First-principles data

Compound, Symmetry, Case, Theory, Remark, Hole mass (harmonic mean over directions) [m_e]
C2H7N3O2, P-1, at 1 GPa, r2SCAN+rVV10, doubtful, 3.093
cubic ordered TiRhSb0.75As0.25, P-43m, -, GGA-PBEsol, -, 0.669
monoclinic C4H10Cl2N10Zn, C2/c, -, r²SCAN, doubtful, 7.938
Pb2Cd6Se4Te3S, Fmm2, -, r²SCAN, -, 1.418